{"compound": "α-cristobalite SiO2(101) surface with 4.9 single silanol groups/nm²", "system": "reaction O-Pd(acac)* + N2H4 → O-Pd(NHNH2)* + Hacac (co-reactant's ligand exchange; following O-H* + Pd(acac)2 → O-Pd(acac)* + Hacac; the grafted Pd is bonded to one O and one OH of the surface), 1.63 nm² cell", "method": "r²SCAN+rVV10", "remark": "this method missed its lab check on barriers; a barrierless path may exist", "activation energy from the adsorbed state [eV]": 1.63, "TS energy relative to isolated reactants [eV]": -0.18, "back-reaction barrier from the surface-bound products [eV]": 0.01}